Calculated properties

CN adsorbed on hydroxylated α-cristobalite SiO2(101) with 4.9 single Si–OH groups per nm², coverage 0.61 per nm², reacted: CHNO (with OH from the surface, on Si) by rev-vdW-DF2//r2SCAN+rVV10 (remark: the same calculation in r2SCAN+rVV10 missed its lab check; other products may be lower) -> ΔE_ads, reactive, from the gas phase (exothermic < 0) -1.66 eV